amorphous Al2O3 with 7.2 OH per nm², surface O atom (bonded to 2 Al; 4.9 Å below the adsorbate-free surface's top heavy atom) beside reacted W(NtBu)2(NMe2)2 (turned into C12H31N4W (with H from the slab, on O)), coverage 0.45 per nm² | HSE06 ΔSCF on r2SCAN+rVV10 geometries (remark: its lab check passed, but had no case like this; one small patch, and a learned potential made the glass; the surface is metastable, as it has a lower form; other products may be lower) | E$_B$(O 1s) (adsorbate-free surface E$_{vac}$ = 0, calibrated to one experimental line) 534.54 eV | O 1s relative binding energy (substrate line set to zero) -1.45 eV
non-crystalline SiO$_2$ carrying 4.1 OH per nm² of surface, O atom (in a molecule with no bond to the surface; bonded to C and Si; accepting an H bond from O; one of 2 alike) of intact adsorbed SiPh(OMe)3, adsorbed at an areal density of 0.69/nm² | HSE06 ΔSCF on r2SCAN+rVV10 geometries (remark: its lab check passed, but had no case like this; one small patch, and a learned potential made the glass; the surface is metastable, as it has a lower form) | E$_B$(O 1s) (adsorbate-free surface E$_{vac}$ = 0, calibrated to one experimental line) 538.19 eV | O 1s relative binding energy (substrate line set to zero) 0.02 eV